First-principles data

1. amorphous HfO2 with 6.7 OH per nm², carrying the product of O-H* + MoO2Br2 → O-MoO2Br* + HBr, reaction MoO2Br* + H2 → MoHOBr(OH)*, 1.19 nm² cell, gas at 10 Pa: transition-state theory on optB88-vdW//r²SCAN+rVV10 (remark: not checked against measurements; one patch of a glass that a learned potential made; the product can fall back, so it assumes a further step that takes 1 s; with estimated vibrations) log₁₀ of the net reaction rate per surface site (s⁻¹) at 150 °C, side reactions ignored -19.2, log₁₀ of the net reaction rate per surface site (s⁻¹) at 250 °C, side reactions ignored -17.8, log₁₀ of the net reaction rate per surface site (s⁻¹) at 350 °C, side reactions ignored -16.9, log₁₀ of the net reaction rate per surface site (s⁻¹) at 450 °C, side reactions ignored -16.2
2. bare ruthenium(0001), reaction Hf(NMe2)4 → C8H23HfN4* + H* (by C-H scission; Hf(NMe2)4 = tetrakis(dimethylamido)hafnium) at a full inhibitor layer of (diethylamino)trimethylsilane (bound by SiMe3(NEt2) → SiC7H18N* + ½ H2; 1.9 per nm²), less one molecule per cell,, at a gas pressure of 10 Pa, in a 1.57 nm² simulation cell: transition-state theory on rev-vdW-DF2//r²SCAN+rVV10 (remark: not checked against measurements; an unconfirmed saddle; with estimated vibrations) log₁₀ of the net reaction rate per surface site (s⁻¹) at 150 °C, side reactions ignored 4.1, log₁₀ of the net reaction rate per surface site (s⁻¹) at 250 °C, side reactions ignored 4.1, log₁₀ of the net reaction rate per surface site (s⁻¹) at 350 °C, side reactions ignored 4.0